Simulation summary

Q: What does HISS give for Mg3VRh4 [R-3m]?
A: The calculated band gap is 0.00 eV.

Q: What does r2SCAN give for an Au substitutional on Ni in Nb-Ni-Al compound NbNi₂Al [P4/mmm] (with 5% gold)?
A: The length of lattice vector a is 2.788 Å, the c-axis length is 6.714 Å, the average distance from the impurity site to the 13 nearest atoms is 2.738 Å and the per-atom volume change ΔV/V0 is 1.577 %.

Task: estimate the PBEsol result for the yttrium indium tin bromide YInSnBr₆ [P312].
Answer: bulk modulus K 15 GPa

Q: What does r2SCAN+SOC give for Sc₂S₂Se [Immm]?
A: The directionally averaged hole effective mass (harmonic mean) is 0.358 mₑ.

Q: What does HSE06 give for N substituting for O (site 2 of 2) in LuH2O2Cl [Pnma] (12.5% N)?
A: The calculated maximum gap around the Fermi energy is 2.894 eV, the calculated gap between the highest occupied and lowest unoccupied levels is 2.399 eV and the cell spin magnetic moment is 1 Bohr magnetons.

Task: estimate the LDA result for the magnesium yttrium telluride MgY₂Te₄ [C2/m] (remark: doubtful).
Answer: effective mass of electrons 0.47 mₑ

Task: estimate the HSE06+D3(BJ) result for CdIn15Se16 [P3m1] (remark: doubtful).
Answer: maximum site-projected spin moment 0.065 Bohr magnetons

Q: What does HSE06 give for IrCu [P4/nmm]?
A: The calculated band gap is 0.00 eV.

Measurements on undoped Si (diamond structure, Fd-3m) find a band gap of 1.12 eV.
Task: estimate the HSE06 result for Pb at a substitutional site in Si-I (substitution level 1/54) (remark: doubtful: the k-mesh, or the interpolation on it, may be too coarse).
Answer: calculated maximum gap around the Fermi energy 1.210 eV and calculated gap between the highest occupied and lowest unoccupied levels 1.210 eV

Q: What does r2SCAN give for Ti₂Sr₂AsSbOF₂ [I4mm]?
A: The length of lattice vector a is 4.072 Å, the c-axis length is 20.23 Å, the calculated density is 5.163 g/cm³, the mean distance to the closest neighbouring atom is 2.393 Å and the shortest interatomic distance is 2.038 Å.

Task: estimate the PBEsol+DMFT result for a Ge substitutional on C in MnCO₃ [P2/c] (substitution level 1/6) (remark: not the ground state).
Answer: largest lasting magnetic moment of any d shell in the paramagnetic regime 4.867 Bohr magnetons and instantaneous d-shell moment (maximum over sites) 4.880 Bohr magnetons

Q: What does PBEsol give for the strontium uranium copper sulfide Sr₂UCu₂S₅ [C2/m]?
A: The average distance between Cu and its 4 nearest neighbours is 2.299 Å.

Q: What does PBEsol give for the (110) surface of lanthanum oxide La₂O [P4/mmm] (thickness t = 10.2 Å)?
A: The specific surface energy is 0.80 J/m².

Task: estimate the r2SCAN result for the (110) Ga-III surface (thickness t = 10.0 Å).
Answer: mean distance to the closest neighbouring atom 2.829 Å, height difference between the highest and lowest nuclei in the film 8.068 Å and shortest interatomic distance 2.820 Å

Task: estimate the PBEsol result for a neutral N vacancy defect (site 1 of 3) in strontium calcium tungsten nitride SrCa₂WN₄ [Pmn2₁] (32-atom host supercell, chemical potentials taken from the elemental phases).
Answer: formation energy 3.61 eV

Q: What does EAM (force field) give for the Ti-Pd-Au compound TiPdAu₂ [Pmmn] (remark: without LO-TO splitting)?
A: The highest-frequency Γ mode without LO–TO splitting is 210 1/cm.

Q: What does r2SCAN give for a neutral Mg vacancy defect in magnesium lanthanum antimonide MgLaSb₂ [P4/nmm] (32-atom host supercell)?
A: The density of states within about 0.4 eV of the Fermi energy is 0.339 states/eV per atom.

Q: What does MACE-MPA-0 (machine-learned potential) give for OsCsNO₃ [Pnma] (remark: doubtful: it relaxed to a cell whose proportions differ from the given one's by over 8%)?
A: The ΔHf is -1.14 eV atom⁻¹.

Q: What does r2SCAN give for a neutral Cu vacancy defect (site 2 of 2) in kesterite-type SnZnCu₂S₄ (32-atom host supercell, chemical potentials taken from the elemental phases)?
A: The formation energy is 0.89 eV.

Task: estimate the rVV10 result for a two-dimensional structure of WSSe [Pmma] (1L nanosheet).
Answer: ΔHf -0.59 eV atom⁻¹

Q: What does r2SCAN give for the (101) surface of Mg-Ag-Cu compound Mg₅Ag₄Cu [P4/mmm] (thickness t = 12.6 Å) (remark: doubtful)?
A: The density of states within about 0.2 eV of the Fermi energy is 0.298 states/eV per atom.

Task: estimate the PBEsol result for a Hf substitutional on In in rock-salt InP [Fm3̄m] (with 12.5% hafnium).
Answer: density of states within about 0.4 eV of the Fermi energy 0.362 states/eV per atom

Q: What does r2SCAN give for Ca2PtAu [P4/mmm] (remark: doubtful)?
A: The density of states within about 0.2 eV of the Fermi energy is 0.405 states/eV per atom.

Q: What does PBEsol give for a Cd substitutional on Sn in ilmenite-type SnZnO₃ [R3̄] (with 7.14% cadmium)?
A: The cell spin magnetic moment is 2 Bohr magnetons and the maximum site-projected spin moment is 0.209 Bohr magnetons.